Task: estimate the GGA-PBE result for IrRu(11-20) surface (P-6m2, hexagonal) (9.5 Å film) (remark: doubtful).
Answer: density of states within about 0.2 eV of the Fermi energy 1.340 states/eV per atom

Task: estimate the GGA-PBEsol result for Rh<sub>4</sub>Ru<sub>3</sub>(1 0 0) surface (C2/m, monoclinic) (13.4 Å film).
Answer: density of states within about 0.2 eV of the Fermi energy 1.332 states/eV per atom

Q: What does WC give for rhombohedral Bi(0001) surface (R-3m, rhombohedral) (11.6 Å film) (remark: doubtful)?
A: The density of states within about 0.2 eV of the Fermi energy is 0.100 states/eV per atom.

Task: estimate the GGA-PBEsol result for Ge<sub>2</sub>Ni<sub>2</sub>Sr(1 0 0) surface (I4/mmm, tetragonal) (12.4 Å film).
Answer: density of states within about 0.2 eV of the Fermi energy 0.639 states/eV per atom

Q: What does LDA give for NiRuSi<sub>4</sub>(1 0 1) surface (P4/mmm, tetragonal) (15.9 Å film) (remark: doubtful: the cells may differ in a second way, such as a distortion that only some of them made, so their differences needn't come from the stated change)?
A: The density of states within about 0.2 eV of the Fermi energy is 0.318 states/eV per atom.

Task: estimate the optB88-vdW result for HfSi<sub>4</sub>Ti (Amm2, orthorhombic).
Answer: density of states within about 0.2 eV of the Fermi energy 0.232 states/eV per atom

Q: What does r²SCAN give for a sheet of Cu2STe (P4mm) (1 layer) (remark: doubtful)?
A: The density of states within about 0.2 eV of the Fermi energy is 0.480 states/eV per atom.

Q: What does LDA give for a film, in (001) orientation, of CoRh (about 8 Å thick ({10-11} on the underlying hexagonal axes), with Pt for the outermost Co)?
A: The density of states within about 0.2 eV of the Fermi energy is 1.438 states/eV per atom, the spin polarization around the Fermi energy is 0.07 % and the largest local magnetic moment (spin contribution) is 1.709 μB.

Task: estimate the r²SCAN result for B32 LiZn(1 1 1) surface (7.1 Å film) (remark: doubtful).
Answer: density of states within about 0.2 eV of the Fermi energy 0.297 states/eV per atom

Q: What does optB88-vdW give for orthorhombic PtSi(0 0 1) surface (Pnma, orthorhombic) (12.0 Å film)?
A: The density of states within about 0.2 eV of the Fermi energy is 0.326 states/eV per atom.

Q: What does GGA-PBEsol give for Cu<sub>2</sub>RhZr<sub>3</sub>(1 0 0) surface (Cmmm, orthorhombic) (6.8 Å film)?
A: The density of states within about 0.2 eV of the Fermi energy is 1.255 states/eV per atom.

Q: What does r²SCAN give for the (10-10) surface of PdNiSi (P-62m) (21.3 Å film)?
A: The density of states within about 0.2 eV of the Fermi energy is 0.269 states/eV per atom.

Q: What does r²SCAN give for hcp La(0001) surface (6.0 Å film)?
A: The density of states within about 0.2 eV of the Fermi energy is 1.483 states/eV per atom.

Task: estimate the LDA result for the (110) surface of rock-salt MnO (Fm-3m) (9.4 Å film) (remark: not the ground state).
Answer: density of states within about 0.2 eV of the Fermi energy 0.544 states/eV per atom, spin polarization around the Fermi energy 17.07 % and largest local magnetic moment (spin contribution) 4.600 μB

Q: What does GGA-PBEsol give for Ba3SrBi2 (Immm)?
A: The density of states within about 0.2 eV of the Fermi energy is 0.442 states/eV per atom, the G<sub>VRH</sub> is 15.20 GPa and the E<sub>VRH</sub> is 38.66 GPa.

Q: What does r²SCAN give for B<sub>2</sub>CoFe<sub>3</sub>(1 1 0) surface (Fmm2, orthorhombic) (8.8 Å film)?
A: The density of states within about 0.2 eV of the Fermi energy is 0.570 states/eV per atom, the spin polarization around the Fermi energy is -39.78 % and the largest local magnetic moment (spin contribution) is 2.724 μB.

Task: estimate the rev-vdW-DF2 result for BiPbRh(0 1 0) surface (Ima2, orthorhombic) (13.4 Å film).
Answer: density of states within about 0.2 eV of the Fermi energy 0.565 states/eV per atom

Q: What does LDA give for delta-H<sub>2</sub>Ti(1 1 1) surface (7.7 Å film)?
A: The density of states within about 0.2 eV of the Fermi energy is 0.784 states/eV per atom.

Q: What does WC give for Ca<sub>2</sub>N(11-20) surface (R-3m, rhombohedral) (3.6 Å film)?
A: The density of states within about 0.2 eV of the Fermi energy is 0.379 states/eV per atom.

Q: What does GGA-PBEsol give for BeFeNi<sub>2</sub> (P4/mmm, tetragonal)?
A: The density of states within about 0.2 eV of the Fermi energy is 0.544 states/eV per atom, the avg. Fermi velocity v<sub>F</sub> is 4.071 10⁵ m/s, the spin polarization around the Fermi energy is -25.04 % and the largest local magnetic moment (spin contribution) is 2.589 μB.

Task: estimate the GGA-PBE result for Ag(0 0 1) surface (8.1 Å film).
Answer: density of states within about 0.2 eV of the Fermi energy 0.279 states/eV per atom

Q: What does LDA give for NiAs-type CuSn(10-10) surface (3.5 Å film)?
A: The density of states within about 0.2 eV of the Fermi energy is 0.501 states/eV per atom.

Q: What does r²SCAN give for the (110) surface of rock-salt ScS (Fm-3m) (10.9 Å film)?
A: The density of states within about 0.2 eV of the Fermi energy is 0.446 states/eV per atom.

Task: estimate the GGA-PBE result for a film, in (100) orientation, of MgZn (about 8 Å thick ({11-20} on the underlying hexagonal axes), with In for the outermost Mg).
Answer: density of states within about 0.2 eV of the Fermi energy 0.341 states/eV per atom

Q: What does r²SCAN give for AsNbPTa (Imm2, orthorhombic)?
A: The density of states within about 0.2 eV of the Fermi energy is 0.157 states/eV per atom and the avg. Fermi velocity v<sub>F</sub> is 3.502 10⁵ m/s.

Q: What does GGA-PBEsol give for the (100) surface of Ag2CuSn (Pmn21) (9.5 Å film)?
A: The density of states within about 0.2 eV of the Fermi energy is 0.245 states/eV per atom.

Q: What does LDA give for a (10-10) film of NbN (about 8 Å thick)?
A: The density of states within about 0.2 eV of the Fermi energy is 0.482 states/eV per atom.

Task: estimate the GGA-PBEsol result for CsMnP(1 0 0) surface (P4/nmm, tetragonal) (5.7 Å film).
Answer: density of states within about 0.2 eV of the Fermi energy 0.593 states/eV per atom, spin polarization around the Fermi energy -16.79 % and largest local magnetic moment (spin contribution) 2.577 μB

Q: What does PBE+rVV10L give for AuGaLi<sub>2</sub> (F-43m, cubic)?
A: The density of states within about 0.2 eV of the Fermi energy is 0.296 states/eV per atom and the avg. Fermi velocity v<sub>F</sub> is 10.37 10⁵ m/s.

Q: What does r2SCAN+SOC give for As<sub>2</sub>Ru<sub>2</sub>Sr (I4/mmm, tetragonal)?
A: The density of states within about 0.2 eV of the Fermi energy is 0.316 states/eV per atom.

Task: estimate the GGA-PBE result for Cs<sub>4</sub>FN (C2/m, monoclinic) (remark: doubtful).
Answer: density of states within about 0.2 eV of the Fermi energy 0.664 states/eV per atom

Q: What does PW91 give for a film, in (110) orientation, of InP (about 10 Å thick)?
A: The density of states within about 0.2 eV of the Fermi energy is 0.519 states/eV per atom.